First-principles data

| Formula | Symmetry | System | Theory | Remark | Result |
|---|---|---|---|---|---|
| ordered Mg<sub>2</sub>Zn<sub>0.5</sub>Hg<sub>1.5</sub>La | Amm2 | - | DFT-PBEsol | - | ρ 7.180 g/cm3; average nearest-neighbour interatomic distance 2.875 angstrom; lattice parameter a 6.213 angstrom; b-axis length 6.219 angstrom; unit-cell parameter c 12.48 angstrom; average bond length from Zn to its 5 closest atoms 2.754 angstrom |
| Sc6InN7 | Immm | - | DFT-r2SCAN | - | average electron effective mass 0.30 m_0 |
| Ba2SiO4 | I4/mmm | - | RS-DDH | - | calculated smallest direct gap 5.313 eV |
| CaCu<sub>2</sub>Se<sub>4</sub>Si | I-42m | - | LC-ωPBE | doubtful: the k-points may have missed a band edge, or a crossing of bands | calculated band gap 7.28 eV |
| La3NiAl5 | P-62m | - | DFT-r2SCAN | - | enthalpy of formation -0.46 eV per atom |
| AgBC4PN3 | R3m | - | DFT-r2SCAN | - | harmonic average of the effective mass of holes over crystal directions 2.235 m_0; maximum zone-centre vibrational frequency of the computational cell 2316 cm-1 |
| BaGa<sub>2</sub>Se<sub>6</sub>Si | P1 | - | DFT (LDA) | - | enthalpy of formation -0.88 eV per atom |
| InV<sub>3</sub> | Pm-3n | - | DFT-r2SCAN | - | electronic density of states near the Fermi level (within about 0.2 eV) 1.810 states/eV per atom |
| CoRuScZr | F-43m | - | r²SCAN+rVV10 | doubtful: a missing or small moment may come from starting with too little spin, or none | electronic density of states near the Fermi level (within about 0.2 eV) 0.427 states/eV per atom; mean magnitude of the group velocity on the Fermi surface 3.561 10⁵ m/s |
| SrAsPN4 | Cc | on the lattice of CaAsPN4 | DFT-r2SCAN | without LO-TO splitting | highest-frequency Γ mode without LO–TO splitting 1083 cm-1 |
| Al<sub>8</sub>Cu<sub>3</sub>Ir | P422 | - | OFR2 | - | electronic density of states near the Fermi level (within about 0.4 eV) 0.367 states/eV per atom |
| Ba2LaSbO6 | Fm-3m | - | DSH | - | calculated smallest direct gap 7.125 eV |